Calculated properties

When Li6SbBi (R-3m, rhombohedral) (+1% biaxial strain in the (0001) plane, other dimensions held) is calculated with PBE, the orientationally averaged effective hole mass (harmonic average) is 0.206 m_0, the E(ε) − E(0) is 1.034 meV/atom and the average in-plane stress (tensile positive) is 0.869 GPa.

We ran LDA on PbCd4Se5 (Imm2) and found that its orientationally averaged effective hole mass (harmonic average) is 2.585 m_0.

We ran PBEsol on a two-dimensional (2D) nanosheet of SnSSe and found that its orientationally averaged effective hole mass (harmonic average) is 0.341 m_0.

When CuBiO2 (Immm, orthorhombic) (-2.25% biaxial strain in the (010) plane, other dimensions held) is calculated with LAK, the orientationally averaged effective hole mass (harmonic average) is 1.477 m_0, the E(ε) − E(0) is 12.31 meV/atom and the average in-plane stress (tensile positive) is -4.803 GPa.

When CdMnZnS3 (Imm2, orthorhombic) (+1.5% biaxial strain in the (001) plane, other dimensions held) is calculated with PBEsol (remark: doubtful), the orientationally averaged effective hole mass (harmonic average) is 2.418 m_0.

We ran GFN1-xTB (tight binding) on boron nitride (P-6m2, hexagonal) (+4.5% biaxial strain in the (0001) plane, other dimensions held) (remark: doubtful) and found that its orientationally averaged effective hole mass (harmonic average) is 2.017 m_0.

When antifluorite lithium telluride is calculated with PBEsol, the orientationally averaged effective hole mass (harmonic average) is 0.448 m_0.

We ran LDA on BaAl2ZrO6 (P21/m, monoclinic) and found that its orientationally averaged effective hole mass (harmonic average) is 1.450 m_0.